First-principles data

compound, space group, system, functional, result
CuAu3, "Pm-3m, no. 221", "Hf-for-Au substitution, 1-in-24 replacement", r2SCAN+D3(BJ)-ATM, electronic density of states near the Fermi level (within about 0.4 eV) 0.332 states/eV per atom
Au3Hf2 (100), "P4/nmm, no. 129", slab thickness = 7.0 Å, HSE06 hybrid DFT, work function 3.94 eV